First-principles data

[r²SCAN+rVV10] P-43m Cu3NbSe4(100) on I41/amd TiO2(112): work of interfacial separation = 0.357 J/m², shortest interfacial contact distance = 1.89 Å, dipole potential step across the interface = 0.173 eV
[r²SCAN+rVV10] hexagonal gallium nitride (11-20)/hafnium oxide (011) (Pbca) junction: work of interfacial separation = 1.60 J/m², shortest interfacial contact distance = 1.88 Å, dipole potential step across the interface = 0.619 eV